Calculated properties

Formula; Case; Functional; Remark; Result
gaseous SnF2I; name: difluoroiodotin; B2GP-PLYP-D3(BJ)//ωB97X-D3(BJ); "not checked against measurements; probably a little low, as the bonds to iodine come out too short"; "vertical electron affinity 3.35 eV; anion vertical detachment energy 4.26 eV"
gaseous Fe(chd)(CO)2; name: dicarbonyl(1,3-cyclohexadiene)iron; B2GP-PLYP-D3(BJ)//ωB97X-D3(BJ); "not checked against measurements; a ground state's spin is unsure; spin-contaminated"; vertical electron affinity 1.29 eV
gaseous BiI2; name: bismuth diiodide; CCSD(T)//ωB97X-D3(BJ); "not checked against measurements; probably a little low, as the bonds to iodine come out too short"; "vertical electron affinity 2.12 eV; anion vertical detachment energy 3.41 eV"
gaseous Co(C2Me2)(CO)(NO); name: (2-butyne)(carbonyl)(nitrosyl)cobalt; B2GP-PLYP-D3(BJ)//ωB97X-D3(BJ); "not checked against measurements; the double hybrid and the other functionals disagree; spin-contaminated; an electronic state is unsure"; vertical electron affinity -0.54 eV
gaseous Ru(O2CH); name: (formato)ruthenium; ωB97M-V//ωB97X-D3(BJ); "not checked against measurements; not a one-electron transition, so may not be a spectrum's first strong band"; "vertical electron affinity 0.82 eV; anion vertical detachment energy 1.18 eV"
gaseous CrCl3; name: chromium trichloride; CCSD(T)//ωB97X-D3(BJ); not checked against measurements; "vertical electron affinity 3.06 eV; adiabatic electron affinity 3.70 eV; anion vertical detachment energy 4.40 eV"
gaseous Ir(CO)2; name: dicarbonyliridium; r2SCAN-D4//ωB97X-D3(BJ); "not checked against measurements; includes a large, rough spin-orbit shift"; vertical electron affinity 1.35 eV
gaseous Mn(CO)5; name: pentacarbonylmanganese; PBE0-D3(BJ)//ωB97X-D3(BJ); "not checked against measurements; the double hybrid and the other functionals disagree"; "vertical electron affinity 1.94 eV; adiabatic electron affinity 2.50 eV; anion vertical detachment energy 3.12 eV"
gaseous WO2I; name: iododioxotungsten; r2SCAN-D4//ωB97X-D3(BJ); "not checked against measurements; probably a little low, as the bonds to iodine come out too short"; "vertical electron affinity 2.16 eV; anion vertical detachment energy 2.51 eV"
gaseous VCl3I; name: trichloroiodovanadium; ωB97M-V//ωB97X-D3(BJ); "not checked against measurements; unsure, as CCSD(T) disagrees; probably a little low, as the bonds to iodine come out too short"; "vertical electron affinity 3.82 eV; anion vertical detachment energy 4.64 eV"
gaseous AlI3; name: aluminium triiodide; r2SCAN-D4//ωB97X-D3(BJ); not checked against measurements; "vertical electron affinity 0.53 eV; adiabatic electron affinity 1.88 eV; anion vertical detachment energy 2.74 eV"
gaseous InBr2I; name: dibromoiodoindium; PBE0-D3(BJ)//ωB97X-D3(BJ); "not checked against measurements; probably a little low, as the bonds to iodine come out too short"; "vertical electron affinity 1.30 eV; anion vertical detachment energy 3.23 eV"